Na2Sr3PbO6 in C2/m by DFT-r2SCAN -> dNN(Pb–O) 2.26 angstrom, dNN(Sr–O) 2.45 angstrom, dNN(Na–O) 2.50 angstrom
KPuH2Br8 in P-1 by r2SCAN+rVV10 -> heat of formation -1.04 eV/atom
CaCo9Si4 in I4/mcm by DFT-r2SCAN -> N(EF) 0.37 per eV per atom
Zr2Pd2Cu2GaAl in P-4m2 by DFT-r2SCAN -> V/N 15.8 Å^3/atom
PdZrTe2 in P3m1 by r2SCAN+rVV10 -> second-order elastic constant C11 106 GPa, second-order elastic constant C12 64.4 GPa, second-order elastic constant C13 12.8 GPa, second-order elastic constant C33 36.2 GPa, second-order elastic constant C44 8.0 GPa, second-order elastic constant C14 0.2 GPa
TaFeCoSn in F-43m by DFT-r2SCAN -> R at λ = 450 nm 59 %, R at λ = 550 nm 55 %, R at λ = 633 nm 56 %, R at λ = 650 nm 56 %
YbYV2O8 in I-4m2 by DFT-r2SCAN -> in-plane (ab) hole effective mass 45 m₀, hole effective mass along the c axis 18 m₀
CdTeBr6 in C2/m by r2SCAN+rVV10 -> heat of formation -0.58 eV/atom